Simulation summary

zincblende gallium antimonide in F-43m, No. 216, Pd substitutional on Ga (Pd_Ga) by DD-RSH-CAM (remark: this charge state isn't settled) → distance from the Pd atom to its nearest neighbour, Sb (charge +1) 2.54 Å, displacement of the Pd atom from the lattice site (charge +1) 0.15 Å